Computed values

| formula | symmetry | case | method | remark | result |
|---|---|---|---|---|---|
| cubic In1 Ir2 Sc1 | #225 | Sn_In center, 1 in every 8 substituted | r2SCAN | - | density of states N(E) averaged over approximately EF ± 0.4 eV 0.446 states/eV per atom |
| orthorhombic Al1 Mg14 Zr1 | #38 | Pb_Mg center (site 5 of 7), 1 in every 28 substituted | SOGGA | - | substitution energy E_sub -0.2 eV |
| hexagonal B1 Ca1 Pt3 | #187 | neutral Pt_B center, periodic cell with 30 atoms | r2SCAN | - | average displacement of first-nearest-neighbor atoms away from the defect site 0.402 Å; maximum host-atom displacement Δr_max 0.506 Å |
| hexagonal Au2 Sb1 | #194 | Sn_Sb center, 1 in every 8 substituted | r2SCAN | - | density of states N(E) averaged over approximately EF ± 0.4 eV 0.364 states/eV per atom |
| In4Al2N3P3 | Cm | neutral In vacancy (next to 3 N and 1 P), 36-atom cell, from the pure elements | HSE06 | doubtful: it includes the strain energy of another functional's geometry | ΔEf 3.5 eV |
| rhombohedral C3 P2 Ti5 | #166 | Si_C center (site 1 of 2), 1 in every 12 substituted | r2SCAN | - | substitution energy E_sub 2.9 eV |
| cubic Au3 In4 | #220 | - | PBEsol | doubtful | density of states N(E) averaged over approximately EF ± 0.4 eV 0.293 states/eV per atom |
| corundum-type Ti₂O₃ | #167 | - | GFN1-xTB (tight binding) | - | density of states N(E) averaged over approximately EF ± 0.4 eV 1.625 states/eV per atom |
| La8PtAs3Te4 | R-3m | neutral Te vacancy (site 2 of 2), 32-atom cell, from the pure elements | PET-OMat-S (machine-learned potential) | - | ΔEf 3.9 eV |
| tetragonal Ga1 Pd1 Zr2 | #123 | - | HSE06 | - | density of states N(E) averaged over approximately EF ± 0.4 eV 0.631 states/eV per atom; polycrystalline shear modulus in the Voigt-Reuss-Hill approximation 35.25 GPa; polycrystalline Young's modulus (Hill) 96.63 GPa; elastic stiffness constant C11 134.4 GPa; elastic stiffness constant C12 111.7 GPa; elastic stiffness constant C13 115.6 GPa |
| tetragonal Cu1 Ru2 Zn9 | #123 | neutral Ru_Zn center (site 4 of 4), vs. pure elements, 48 atoms/cell | r2SCAN+SOC | doubtful: it includes the strain energy of another functional's geometry | ΔEf 0.7 eV |
| tetragonal Ca1 La2 N4 Th1 | #139 | (100) facet, film 5.1 angstroms in thickness | HSE06 | - | calculated minimum direct band gap 1.716 eV |
| YScAlInN4 | P2/m | - | HSE06 | - | E_form -1.2 eV per atom |
| tetragonal Cu2 Fe4 Ni3 Pt3 | #139 | - | GAM | - | magnetic moment per atom 1.2 μB/atom |
| monoclinic Cr1 Mn1 Se4 | #10 | - | optB86b-vdW | doubtful: it includes the strain energy of another functional's geometry | E_form -0.5 eV per atom |
| monoclinic Al6 P5 Sb1 | #5 | (100) facet, film 5.9 angstroms in thickness | BEEF-vdW | - | electron affinity 5.2 eV |